DFT results

Q: What does r2SCAN give for Y2MgIr4Sn3 (P-4m2)?
A: The volume is 21 Å³/atom.

Q: What does r2SCAN give for CsGaUO2(PO4)2 (No. 2)?
A: The elastic constant (C24) is 4.7 GPa, the elastic constant (C25) is -2.2 GPa, the elastic constant (C26) is -5.5 GPa, the elastic constant (C34) is -7.6 GPa, the elastic constant (C35) is -22.2 GPa and the elastic constant (C36) is -2.3 GPa.